Computed values

* monoclinic Ga2O3, Zn-H pair (Zn_Ga–H_i), charge +1, spin 1/2, on the Ga site with 4 O at a mean 1.84 Å, about C1 symmetry, nucleus: Ga with 6 O at 1.92 to 2.06 Å, 2.04 Å from the atom with the most spin: PBEsol on HSE06 geometries (remark: the isotropic part lacks core polarization) isotropic ⁶⁹Ga hyperfine coupling a -41.2 MHz, axial ⁶⁹Ga hyperfine coupling b (A∥ = a + 2b) -0.27 MHz
* wurtzite GaN (P63mc, #186), Fe-Li pair (Fe_Ga–Li_i), charge +1, spin 5/2, about Cs symmetry, nucleus: Ga with 4 N at 1.94 to 1.95 Å, 3.19 Å from the atom with the most spin, mean of 2 alike, the lower in isotropic coupling's size of 2 such: DD-PBE0 on HSE06 geometries (remark: the isotropic part lacks core polarization) isotropic ⁶⁹Ga hyperfine coupling a 6.70 MHz, axial ⁶⁹Ga hyperfine coupling b (A∥ = a + 2b) 1.08 MHz
* zinc-blende GaAs, Ga-vacancy pair (Ga_As–Vac_As), charge 0, spin 1/2, about C1 symmetry, nucleus: Ga with 4 Ga at 2.41 to 2.58 Å, part of the defect and with the most spin: DD-PBE0 on HSE06 geometries (remark: the isotropic part lacks core polarization) isotropic ⁶⁹Ga hyperfine coupling a -36.2 MHz, axial ⁶⁹Ga hyperfine coupling b (A∥ = a + 2b) 66.0 MHz